Computed values

When TiH2Br3 (space group P63/mmc) is calculated with r2SCAN+U+rVV10, the nearest neighbours (H–H) is 0.75 Å and the nearest neighbours (Ti–Br) is 2.58 Å.

We ran r2SCAN on LuPtIn (space group P-62m) (remark: metallic, and in good metals electrons carry most of the heat) and found that its electronic thermal conductivity by Wiedemann Franz at 300 K is 21 W/(m K), its bulk over shear modulus is 2.94, its longitudinal sound speed is 3.64 km/s, its transverse sound speed is 1.76 km/s, its mean sound speed is 1.98 km/s, its Debye temperature is 214 K and its minimum lattice thermal conductivity is 0.53 W/(m K).

When PdCa4 (space group I41/amd) is calculated with r2SCAN (remark: metallic, and in good metals electrons carry most of the heat), the bulk over shear modulus is 1.86, the longitudinal sound speed is 4.16 km/s, the transverse sound speed is 2.33 km/s, the mean sound speed is 2.60 km/s, the Debye temperature is 235 K and the minimum lattice thermal conductivity is 0.46 W/(m K).

We ran r2SCAN on LiPt2 (space group Fd-3m) and found that its interband ε2 (0.5 eV) is 26, its interband ε2 (0.75 eV) is 51, its interband ε2 (1 eV) is 41, its interband ε2 (1.25 eV) is 35, its interband ε2 (1.5 eV) is 47 and its interband ε2 (2 eV) is 26.

When PaCs2I6 (space group Fm-3m) is calculated with r2SCAN+rVV10, the largest spin moment within a sphere is 1.03 μB.

We ran r2SCAN+U on Na3CaMgCr3Si8O24 (space group P2) and found that its quadrupole coupling size (Mg) is 1.97 MHz and its highest NQR line (Mg) is 0.577 MHz.

When La5AsS4 (space group I4/mmm) is calculated with r2SCAN+rVV10, the field gradient Vzz (As) is 1.71 ×10²¹ V/m², the field gradient's asymmetry (As) is 0.00, the quadrupole coupling size (As) is 12.9 MHz and the highest NQR line (As) is 6.44 MHz.

We ran r2SCAN+rVV10 on C26H34Br4Ru2 (space group P-1) and found that its electron mass (at 2° from [110]) is 1.8 m_e, its electron mass (at 9° from [1−1−1]) is 12 m_e and its electron mass (at 13° from [101]) is 20 m_e.

When Co2Mn3CrP6O24 (space group P1) is calculated with r2SCAN+U, the formation energy is -2.21 eV/atom.

When La2PdAl10 (space group I4/mmm) is calculated with r2SCAN, the width of hyperbolic range is 0.00 eV and the mean interband ε2 from 800 to 2500 nm is 42.

We ran r2SCAN+U on AlMnTlF6 (space group P312) and found that its hole mass (in the ab plane) is 12 m_e and its hole mass (along c) is 11 m_e.

When Ag5SrGe2 (space group Immm) is calculated with r2SCAN, the quadrupole coupling size (Ge) is 22.3 MHz and the highest NQR line (Ge) is 3.66 MHz.